Computed values

r2SCAN+U+rVV10 predicts that Ga2TiO4Se [Pnma, no. 62] has a ρ of 5.15 g/cc and an energy above the lowest-energy combination of other phases of 58 meV per atom. r2SCAN meta-GGA gives SrInAlO4 [Cmcm, no. 63] a ρ of 5.22 g/cc, an energy above the lowest-energy combination of other phases of 96 meV per atom and an E_coh per atom of 5.42 eV/atom. r2SCAN meta-GGA predicts that Mo3N20 [I41/amd] has a ρ of 1.43 g/cc, an energy above the lowest-energy combination of other phases of 225 meV per atom, an E_coh per atom of 4.86 eV/atom and a density of states at the Fermi energy of 0.09 per eV per atom. r2SCAN meta-GGA predicts that La2YCuO5 [P2_1/m, no. 11] has a ρ of 5.88 g/cc, an energy above the lowest-energy combination of other phases of 62 meV per atom and an E_coh per atom of 6.50 eV/atom. r2SCAN meta-GGA predicts that CaScSiO4F [P2_12_12_1, no. 19] has a ρ of 3.38 g/cc and an E_coh per atom of 6.38 eV/atom. r2SCAN+U predicts that CuMoO4-III [P-1] has a ρ of 5.54 g/cc and an energy above the lowest-energy combination of other phases of -12 meV per atom. r2SCAN meta-GGA predicts that BaAuGaSe3 [C2221] has a ρ of 6.26 g/cc, an energy above the lowest-energy combination of other phases of 46 meV per atom and an E_coh per atom of 3.77 eV/atom. r2SCAN+U gives NiFeHfO5 [Cmc2_1, no. 36] a ρ of 6.46 g/cc and an energy above the lowest-energy combination of other phases of 149 meV per atom.